Computed values

Gd₂₄ScGa₇O₄₈ (space group Cm) by r2SCAN → volume 13.9 Å³/atom
Ni₇PtSi₈ (space group P1̄) by r²SCAN+rVV10 → volume 12.2 Å³/atom
Hf3Cu4Ga4 (space group Immm) by r2SCAN → volume 15.4 Å³/atom
YPt2Sn (space group P63/mmc), neutral Y vacancy by r2SCAN → change of the net moment by a vacancy 0.00 μB